Formula; Symmetry; Theory; Result
BaLaRu₂Ge₂; P4mm; HSE06; mean atomic volume 25.1 Å^3/atom
MoPt₂Se₄Te₂; C2/m; rVV10; formation energy from the elements -0.21 eV atom⁻¹